r²SCAN+rVV10 gives C8H5Mn2NO8 in P-1, No. 2 an elastic constant (C24) of 1.1 GPa, an elastic constant (C25) of 0.0 GPa, an elastic constant (C26) of 1.6 GPa, an elastic constant (C34) of 0.7 GPa, an elastic constant (C35) of 10.8 GPa and an elastic constant (C36) of 1.6 GPa. r²SCAN+rVV10 predicts that NbNi2S3 in P21/m has an elastic constant (C11) of 50.7 GPa, an elastic constant (C12) of 29.1 GPa, an elastic constant (C13) of 39.5 GPa, an elastic constant (C22) of 145 GPa, an elastic constant (C23) of 55.3 GPa and an elastic constant (C33) of 121 GPa. r²SCAN gives Zr2IrCu in P21/m an elastic constant (C44) of 77.3 GPa, an elastic constant (C55) of 30.9 GPa, an elastic constant (C66) of 78.1 GPa, an elastic constant (C15) of 30.2 GPa, an elastic constant (C25) of -6.9 GPa and an elastic constant (C35) of 1.4 GPa. r²SCAN gives Li5La5Si4N12 in P-4b2, No. 117 an elastic constant (C11) of 232 GPa, an elastic constant (C12) of 101 GPa, an elastic constant (C13) of 83.3 GPa, an elastic constant (C33) of 238 GPa, an elastic constant (C44) of 79.1 GPa and an elastic constant (C66) of 83.0 GPa. r²SCAN gives Ba3TeO6 in R-3, No. 148 an elastic constant (C11) of 122 GPa, an elastic constant (C12) of 63.6 GPa, an elastic constant (C13) of 67.5 GPa, an elastic constant (C33) of 107 GPa, an elastic constant (C44) of 17.1 GPa and an elastic constant (C14) of -0.8 GPa. r²SCAN predicts that HfMnIn5 in P4/mmm, No. 123 has an elastic constant (C11) of 101 GPa, an elastic constant (C12) of 26.0 GPa, an elastic constant (C13) of 67.4 GPa, an elastic constant (C33) of 98.9 GPa, an elastic constant (C44) of 33.4 GPa and an elastic constant (C66) of 18.1 GPa. r²SCAN gives Li2Sr4Al2Ta2ON8 in P21/c, No. 14 an elastic constant (C44) of 64.9 GPa, an elastic constant (C55) of 44.7 GPa, an elastic constant (C66) of 56.8 GPa, an elastic constant (C15) of 24.4 GPa, an elastic constant (C25) of 2.0 GPa and an elastic constant (C35) of 20.7 GPa. r²SCAN predicts that Y2Ni4RhGa3 in P-4m2, No. 115 has an elastic constant (C11) of 155 GPa, an elastic constant (C12) of 107 GPa, an elastic constant (C13) of 123 GPa, an elastic constant (C33) of 174 GPa, an elastic constant (C44) of 55.5 GPa and an elastic constant (C66) of 57.6 GPa. r²SCAN+rVV10 gives C7H8N2O3S in P-1, No. 2 an elastic constant (C11) of 18.5 GPa, an elastic constant (C12) of 16.8 GPa, an elastic constant (C13) of 9.1 GPa, an elastic constant (C22) of 65.7 GPa, an elastic constant (C23) of 14.3 GPa and an elastic constant (C33) of 30.0 GPa. r²SCAN predicts that Ba2Pd(PO4)2 in C2/m has an elastic constant (C44) of 16.2 GPa, an elastic constant (C55) of 26.4 GPa, an elastic constant (C66) of 21.8 GPa, an elastic constant (C15) of 1.0 GPa, an elastic constant (C25) of 7.8 GPa and an elastic constant (C35) of -5.9 GPa. r²SCAN predicts that LaNi3ZnAl in P2/m has an elastic constant (C11) of 183 GPa, an elastic constant (C12) of 102 GPa, an elastic constant (C13) of 71.9 GPa, an elastic constant (C22) of 192 GPa, an elastic constant (C23) of 88.1 GPa and an elastic constant (C33) of 174 GPa. r²SCAN gives InB4O7 in Pmn21, No. 31 an elastic constant (C11) of 307 GPa, an elastic constant (C12) of 60.7 GPa, an elastic constant (C13) of 49.9 GPa, an elastic constant (C22) of 320 GPa, an elastic constant (C23) of 40.6 GPa and an elastic constant (C33) of 365 GPa. r²SCAN+rVV10 gives C12H12CoN4O4 in C2/c (remark: elastically unstable) an elastic constant (C44) of 12.2 GPa, an elastic constant (C55) of 10.3 GPa, an elastic constant (C66) of 2.6 GPa, an elastic constant (C15) of -3.5 GPa, an elastic constant (C25) of -6.4 GPa and an elastic constant (C35) of -1.7 GPa. r²SCAN+U predicts that Ag2NiF4 in Pbam, No. 55 has an elastic constant (C44) of 17.5 GPa, an elastic constant (C55) of 15.3 GPa and an elastic constant (C66) of 22.2 GPa. r²SCAN predicts that Rh5GaB2 in Immm, No. 71 has an elastic constant (C11) of 296 GPa, an elastic constant (C12) of 138 GPa, an elastic constant (C13) of 224 GPa, an elastic constant (C22) of 468 GPa, an elastic constant (C23) of 169 GPa and an elastic constant (C33) of 312 GPa. r²SCAN gives SrPd2Au3 in P6/mmm, No. 191 an elastic constant (C11) of 162 GPa, an elastic constant (C12) of 83.3 GPa, an elastic constant (C13) of 82.8 GPa, an elastic constant (C33) of 213 GPa and an elastic constant (C44) of 43.8 GPa. r²SCAN gives Sr6Pt2Ag in P-31m, No. 162 an elastic constant (C11) of 39.6 GPa, an elastic constant (C12) of 18.1 GPa, an elastic constant (C13) of 16.4 GPa, an elastic constant (C33) of 37.2 GPa, an elastic constant (C44) of 11.0 GPa and an elastic constant (C15) of -0.9 GPa. r²SCAN+rVV10 predicts that KSn(C2O4)F in P21/c, No. 14 has an elastic constant (C46) of -7.2 GPa. r²SCAN predicts that Ag2SnF8 in C2/m, No. 12 has an elastic constant (C11) of 114 GPa, an elastic constant (C12) of 25.3 GPa, an elastic constant (C13) of 24.1 GPa, an elastic constant (C22) of 113 GPa, an elastic constant (C23) of 37.2 GPa and an elastic constant (C33) of 65.2 GPa. r²SCAN predicts that Ni3B in I-4, No. 82 has an elastic constant (C11) of 331 GPa, an elastic constant (C12) of 268 GPa, an elastic constant (C13) of 194 GPa, an elastic constant (C33) of 380 GPa, an elastic constant (C44) of 100 GPa and an elastic constant (C66) of 118 GPa. r²SCAN+rVV10 predicts that BaTaSe3 in P63/mmc, No. 194 has an elastic constant (C11) of 85.5 GPa, an elastic constant (C12) of 36.2 GPa, an elastic constant (C13) of 24.0 GPa, an elastic constant (C33) of 141 GPa and an elastic constant (C44) of 1.7 GPa. r²SCAN gives Ni3SiB in C2/m, No. 12 an elastic constant (C11) of 354 GPa, an elastic constant (C12) of 156 GPa, an elastic constant (C13) of 154 GPa, an elastic constant (C22) of 245 GPa, an elastic constant (C23) of 180 GPa and an elastic constant (C33) of 386 GPa. r²SCAN+rVV10 predicts that Y6Se5 in C2/m, No. 12 has an elastic constant (C44) of 47.2 GPa, an elastic constant (C55) of 55.3 GPa, an elastic constant (C66) of 34.8 GPa, an elastic constant (C15) of -22.8 GPa, an elastic constant (C25) of 20.2 GPa and an elastic constant (C35) of -0.6 GPa. r²SCAN predicts that Lu5Y11O24 in P1 has an elastic constant (C45) of 9.6 GPa, an elastic constant (C46) of 0.5 GPa and an elastic constant (C56) of 0.5 GPa. r²SCAN+U predicts that Mn2SnF8 in C2/m has an elastic constant (C44) of 19.1 GPa, an elastic constant (C55) of 18.8 GPa, an elastic constant (C66) of 15.2 GPa, an elastic constant (C15) of -31.4 GPa, an elastic constant (C25) of -14.3 GPa and an elastic constant (C35) of -16.4 GPa. r²SCAN predicts that Ca2ScInO5 in Cmc21, No. 36 has an elastic constant (C44) of 35.9 GPa, an elastic constant (C55) of 18.6 GPa and an elastic constant (C66) of 56.3 GPa. r²SCAN+U predicts that SrCr2(P2O7)2 in P-1, No. 2 has an elastic constant (C44) of 71.9 GPa, an elastic constant (C55) of 68.2 GPa, an elastic constant (C66) of 39.6 GPa, an elastic constant (C14) of 6.5 GPa, an elastic constant (C15) of 15.4 GPa and an elastic constant (C16) of -19.8 GPa. r²SCAN gives Y4Pd2Ga5 in P2/m, No. 10 an elastic constant (C11) of 143 GPa, an elastic constant (C12) of 56.8 GPa, an elastic constant (C13) of 58.9 GPa, an elastic constant (C22) of 86.5 GPa, an elastic constant (C23) of 65.7 GPa and an elastic constant (C33) of 132 GPa. r²SCAN gives LiZnAsO4 in R3 an elastic constant (C15) of -0.6 GPa. r²SCAN gives L21 TmPd2Sn an elastic constant (C11) of 156 GPa, an elastic constant (C12) of 110 GPa and an elastic constant (C44) of 38.5 GPa. r²SCAN+rVV10 gives V2SeS3 in C2/m, No. 12 an elastic constant (C46) of -20.2 GPa. r²SCAN gives Y3HfIr4 in P4/mmm, No. 123 an elastic constant (C11) of 194 GPa, an elastic constant (C12) of 131 GPa, an elastic constant (C13) of 130 GPa, an elastic constant (C33) of 224 GPa, an elastic constant (C44) of 60.5 GPa and an elastic constant (C66) of 57.9 GPa.